Formula  Case  Method  Remark  Smallest bonded Ti–Ti distance [Å]  Longest Ti–Ti bond length [Å]  Shortest Ti(surface)–Cl(adsorbate) bond length [Å]  Longest Ti–Cl(ads) bond length [Å]
adsorbate-free Ti (0001) facet  surface Ti atom (bonded to 9 Ti, and to 2 Cl of the adsorbate; 0.1 Å above the adsorbate-free surface's top heavy atom; one of 2 alike) beside the adsorbed product of the step MoCl5 → MoCl4* + Cl*, coverage 0.84 per nm²  r2SCAN+rVV10  the product may have lower forms  2.83  3.00  2.49  2.53